- Sr4Ir4CdInSi2 [I4mm]: OFR2 formation energy per atom -0.52 eV/atom
- Ag2MnPbSe4 [I-42m]: DFT (LDA) (remark: doubtful: it includes the strain energy of another functional's geometry) formation energy per atom -0.06 eV/atom
- MoPt [P4/mmm]: r2SCAN+rVV10 formation energy per atom -0.29 eV/atom
- TiPTe [Immm]: DFT-r2SCAN formation energy per atom -0.78 eV/atom
- In4AlAsSb4 [R3m]: DFT-PBEsol formation energy per atom -0.08 eV/atom
- Ba2MnTeO6 [Fm-3m]: BEEF-vdW (remark: not the ground state) formation energy per atom -2.12 eV/atom
- La3PdAl3Si2 [P-62m]: DFT (LDA) formation energy per atom -0.71 eV/atom
- Y2NiP [Amm2]: DFT (LDA) formation energy per atom -1.05 eV/atom
- W2IrAg [Pmmm]: MACE-MPA-0 (machine-learned potential) formation energy per atom 0.25 eV/atom
- TiPdPt [P63/mmc]: DFT-r2SCAN formation energy per atom -0.83 eV/atom
- MgAg2Se4 [I41/a]: r2SCAN+SOC formation energy per atom -0.33 eV/atom
- Sr2AgZn [Amm2]: DFT-r2SCAN formation energy per atom -0.24 eV/atom
- Ba3SiO [Imma]: DFT-PBEsol formation energy per atom -1.30 eV/atom
- Sn2PbC [I-42d]: DFT-r2SCAN formation energy per atom 0.65 eV/atom
- InAlGa2Se6 [Cm]: DFT (LDA) (remark: doubtful: it includes the strain energy of another functional's geometry) formation energy per atom -0.56 eV/atom
- SrAgIn2Ge [I4mm]: MS2 (remark: doubtful: it includes the strain energy of another functional's geometry) formation energy per atom -0.38 eV/atom